* H₁₂Si₁₀₈ model of a-Si:H with 10% H, reaction Si-Si + H2O → Si-OH + H-Si of one molecule with one Si-Si bond, for a typical Si–Si bond of 2.37 Å, with 4 Si neighbors on the attacked atom and 4 on the leaving atom, whose other bonds make angles of 90°, 96° and 116° with this bond: PBE0-D3(BJ) on r2SCAN+rVV10 geometries (remark: the same calculation in r2SCAN+rVV10 missed its lab check on reaction energies; a learned potential made the glass; some cells of the glass have a lower form) ΔrE relative to the infinitely separated molecule and glass, negative if exoergic 0.08 eV
* Cu (Fm3̄m), substitutional In-Pd pair (both on Cu sites), supercell size: 108 sites: PBEsol on rescaled r2SCAN geometries (remark: the same calculation in r2SCAN missed its lab check on indium's pairs in Cu and Ag) E_bind for the most energetically favourable geometry found (positive if bound) 0.085 eV
* bare Mo(110), surface Mo atom (bonded to 10 Mo, and to O of the adsorbate; level with the adsorbate-free surface's top heavy atom) beside intact adsorbed MoO2Cl2, coverage 0.89 per nm²: PBEsol ΔSCF on r2SCAN+rVV10 geometries (remark: its lab check passed, but had no case like this; partly dissociated, with a bond stretched by over 18%; at best metastable, as a reacted form is lower) EB(Mo 3d5/2) (EF = 0, calibrated to one experimental line) 227.91 eV, EB(Mo 3d5/2) − EB(substrate Mo 3d5/2) 0.01 eV
* dehydrated a-SiO₂ (1.4 free OH nm⁻², strained and exposed Si), reaction O-H* + Ru(tmm)(CO)3 → O-Ru(CO)3(tmm·H)* (Ru(tmm)(CO)3 = tricarbonyl(trimethylenemethane)ruthenium), at a gas pressure of 10 Pa, in a 1.45 nm² simulation cell: transition-state theory on ωB97M-V//r2SCAN+rVV10 (remark: r2SCAN+rVV10 missed its lab check on sticking probabilities; a lower path may exist; one patch of a glass that a learned potential made; the saddle covers only part of the step; the saddle may be that of another motion; the slab has a lower form) kB T² d ln k/dT for the reaction from the adsorbed state at 250 °C 1.08 eV, lg(k/s⁻¹) for the reaction starting from the adsorbed state, 250 °C 2.3, base-10 logarithm of the reverse rate coefficient in s⁻¹ at 250 °C 0.8, lg(rf / s⁻¹) per site, reverse reaction excluded, T = 250 °C -5.1